Calculated properties

Formula; Symmetry; Method; Remark; Total magnetic moment per atom [μB/atom]
Na2ZnCl4; I-42m; r2SCAN+rVV10; -; 0.00
Rb2V2F11; I4/mmm; r2SCAN; the magnetic order is undecided; 0.07
NiZnGe; I4/mmm; r2SCAN; -; 0.00
Mg2ScOsO6; R3; r2SCAN; -; 0.00